DFT results

gas-phase dissociation SnMe2F → SnMe2 + F by PBE0-D3(BJ)//ωB97X-D3(BJ) (remark: not checked against measurements) → bond dissociation energy (BDE) at 0 K 4.00 eV
gas-phase dissociation GaHEt2 → GaHEt + C2H5 by r2SCAN-D4//ωB97X-D3(BJ) (remark: not checked against measurements) → bond dissociation energy (BDE) at 0 K 2.72 eV
the gas-phase dissociation BHEt2 → BHEt + C2H5 by CCSD(T)//ωB97X-D3(BJ) (remark: not checked against measurements) → bond dissociation energy (BDE) at 0 K 4.28 eV
gas-phase dissociation SiCl3(NMe2) → SiCl3 + NMe2 by PBE0-D3(BJ)//ωB97X-D3(BJ) (remark: not checked against measurements) → bond dissociation energy (BDE) at 0 K 3.94 eV
vapor-phase elimination of atomic Cl from MoO₂Cl₂(OH₂) to give MoO₂Cl(OH₂) by ωB97M-V//ωB97X-D3(BJ) (remark: not checked against measurements) → bond dissociation energy (BDE) at 0 K 3.42 eV
gas-phase dissociation IrCp(CO)(NMe3) → IrCp(NMe3) + CO by PBE0-D3(BJ)//ωB97X-D3(BJ) (remark: not checked against measurements) → bond dissociation energy (BDE) at 0 K 3.03 eV
gas-phase dissociation SiCl2(SMe2) → SiCl(SMe2) + Cl by r2SCAN-D4//ωB97X-D3(BJ) (remark: not checked against measurements) → bond dissociation energy (BDE) at 0 K 4.19 eV
gas-phase dissociation ZrCl4(py) → ZrCl3(py) + Cl, py: pyridine by r2SCAN-D4//ωB97X-D3(BJ) (remark: not checked against measurements) → bond dissociation energy (BDE) at 0 K 4.59 eV
vapor-phase elimination of atomic O from TiOCl₂ to give TiCl₂ by PBE0-D3(BJ)//ωB97X-D3(BJ) (remark: not checked against measurements) → bond dissociation energy (BDE) at 0 K 6.31 eV
gas-phase dissociation As(OEt)3 → As(OEt)2 + OEt by ωB97M-V//ωB97X-D3(BJ) (remark: not checked against measurements; a structure keeps a stray imaginary mode) → bond dissociation energy (BDE) at 0 K 3.25 eV
vapor-phase elimination of atomic O from CH₂FO to give CH₂F, parent molecule: fluoromethoxy radical by ωB97M-V//ωB97X-D3(BJ) (remark: not checked against measurements) → bond dissociation energy (BDE) at 0 K 4.44 eV
the gas-phase dissociation ReOCl → ReO + Cl by PBE0-D3(BJ)//ωB97X-D3(BJ) (remark: not checked against measurements; a ground state's spin is unsure; lacks the spin-orbit correction) → bond dissociation energy (BDE) at 0 K 4.72 eV
gas-phase dissociation GeMe3Et → GeMe3 + C2H5 by ωB97M-V//ωB97X-D3(BJ) (remark: not checked against measurements) → bond dissociation energy (BDE) at 0 K 3.27 eV
the gas-phase dissociation Ga(O2CH)2 → Ga(O2CH) + O2CH by ωB97M-V//ωB97X-D3(BJ) (remark: not checked against measurements) → bond dissociation energy (BDE) at 0 K 2.32 eV
gas-phase dissociation As(tBu) → As + tBu by ωB97M-V//ωB97X-D3(BJ) (remark: not checked against measurements) → bond dissociation energy (BDE) at 0 K 2.06 eV
vapor-phase elimination of atomic H from CO(OH)₂ to give HOCO₂, parent molecule: carbonic acid by ωB97M-V//ωB97X-D3(BJ) (remark: not checked against measurements) → bond dissociation energy (BDE) at 0 K 4.69 eV
gas-phase dissociation Ru(OMe)3 → Ru(OMe)2 + OCH3 by PBE0-D3(BJ)//ωB97X-D3(BJ) (remark: not checked against measurements) → bond dissociation energy (BDE) at 0 K 2.66 eV
gas-phase dissociation Si(iBu)Cl3 → SiCl3 + iBu by PBE0-D3(BJ)//ωB97X-D3(BJ) (remark: not checked against measurements) → bond dissociation energy (BDE) at 0 K 3.73 eV
the gas-phase dissociation Ir(iPr-amd)(CO) → Ir(CO) + iPr-amd, iPr-amd: N,N'-diisopropylacetamidinato by ωB97M-V//ωB97X-D3(BJ) (remark: not checked against measurements) → bond dissociation energy (BDE) at 0 K 3.60 eV
vapor-phase elimination of atomic Cl from TaH₂Cl to give TaH₂ by B2GP-PLYP-D3(BJ)//ωB97X-D3(BJ) (remark: not checked against measurements; a ground state's spin is unsure) → bond dissociation energy (BDE) at 0 K 5.31 eV
the gas-phase dissociation RuO(OH)2 → Ru(OH)2 + O by B2GP-PLYP-D3(BJ)//ωB97X-D3(BJ) (remark: not checked against measurements; a ground state's spin is unsure) → bond dissociation energy (BDE) at 0 K 4.91 eV
gas-phase dissociation Zr(OMe)3(SMe) → Zr(OMe)3 + SMe by B2GP-PLYP-D3(BJ)//ωB97X-D3(BJ) (remark: not checked against measurements) → bond dissociation energy (BDE) at 0 K 3.71 eV
gas-phase dissociation GeMe3(OtBu) → GeMe2(OtBu) + CH3 by ωB97M-V//ωB97X-D3(BJ) (remark: not checked against measurements) → bond dissociation energy (BDE) at 0 K 3.38 eV
the gas-phase dissociation ZnEt(SMe) → ZnEt + SMe by CCSD(T)//ωB97X-D3(BJ) (remark: not checked against measurements) → bond dissociation energy (BDE) at 0 K 3.42 eV
vapor-phase elimination of atomic F from GaF(OH) to give Ga(OH) by B2GP-PLYP-D3(BJ)//ωB97X-D3(BJ) (remark: not checked against measurements) → bond dissociation energy (BDE) at 0 K 3.21 eV
the gas-phase dissociation SnH2(OMe2) → SnH2 + Me2O by B2GP-PLYP-D3(BJ)//ωB97X-D3(BJ) (remark: not checked against measurements) → bond dissociation energy (BDE) at 0 K 0.68 eV
gas-phase dissociation GaH2(SiMe3) → GaH2 + SiMe3 by r2SCAN-D4//ωB97X-D3(BJ) (remark: not checked against measurements) → bond dissociation energy (BDE) at 0 K 2.76 eV
gas-phase dissociation c-C3F6 → C3F5 (SMILES F[C]1C(F)(F)C1(F)F) + F, parent molecule: hexafluorocyclopropane by CCSD(T)//ωB97X-D3(BJ) (remark: not checked against measurements) → bond dissociation energy (BDE) at 0 K 5.00 eV
gas-phase dissociation ZrCpMe2 → ZrMe2 + Cp by ωB97M-V//ωB97X-D3(BJ) (remark: not checked against measurements; a ground state's spin is unsure) → bond dissociation energy (BDE) at 0 K 4.63 eV
IrO(OH)(g) dissociating to IrO(g) and OH(g) by CCSD(T)//ωB97X-D3(BJ) (remark: not checked against measurements; some of this molecule's thresholds have a large triples correction; a ground state's spin is unsure) → bond dissociation energy (BDE) at 0 K 4.78 eV
CH₂NH₂(g) dissociating to NH₂(g) and CH₂(g), parent molecule: aminomethyl radical by r2SCAN-D4//ωB97X-D3(BJ) (remark: not checked against measurements) → bond dissociation energy (BDE) at 0 K 4.15 eV
the gas-phase dissociation Hf(OiPr)3 → Hf(OiPr)2 + OiPr by ωB97M-V//ωB97X-D3(BJ) (remark: not checked against measurements) → bond dissociation energy (BDE) at 0 K 4.83 eV